schreibersite (Fe$_3$P) (compare: elements) was studied in PBEsol, where its volume in PBEsol equals 10.67 Å³ per atom, its formation energy in PBEsol equals -0.412 eV per atom and its largest moment on an atom in PBEsol equals 2.05 μB. Experimentally, it has a formation enthalpy of -39.1 kcal/mol, or -0.424 eV/atom (298 K).

Within PBEsol, ZnTa$_4$B [P4/mcc, no. 124] (compare: mixture) is found to have a volume in PBEsol of 14.80 Å³ per atom and a formation energy in PBEsol of -0.327 eV per atom.